DFT results

Crystal & Functional & Remark & ρ [g/cc] \\
\hline
non-crystalline In$_{0.64}$Sn$_{0.18}$Zn$_{0.13}$Si$_{0.05}$O$_{1.55}$ & r²SCAN+rVV10 & a learned potential made the glass & 6.52 \\